Computed values

When the (110) face of tantalum ruthenium antimonide TaRuSb in F-43m, no. 216 (slab: large) is calculated with the study of adsorption in HSE06 (starting from r2SCAN+rVV10's structures), the adsorption energy of NH3 by HSE06 is -1.29 eV.